First-principles data

At the DFT-HSE06 level, In2AlN2As (P3m1) shows a calculated bandgap of 0.00 eV. At the HISS level, potassium hexafluororuthenate(V) (R-3) shows a calculated bandgap of 5.09 eV. As measured, unstrained Cd (P63/mmc) has a band gap of 0 eV (a metal, no gap). At the DFT-PBEsol level, hcp cadmium metal (uniaxial strain ε = -0.75% along [11-20]) shows a calculated bandgap of 0.00 eV. At the TM level, Au2InAlSe4 (I-4) shows a calculated bandgap of 0.00 eV. According to SG4, LiNi2P2 (I4/mmm) (+3% biaxial strain in the (001) plane) has a calculated bandgap of 0.00 eV. At the DFT (LDA) level, La2ZnAl3 (R-3m) (on the lattice of Sc2ZnAl3) shows a calculated bandgap of 0.00 eV. According to DFT-r2SCAN, CaPdF6 (Fm-3m) has a calculated bandgap of 2.57 eV. According to r2SCAN+rVV10, CdZn3Hg2S5Se (Cm) has a calculated bandgap of 0.83 eV.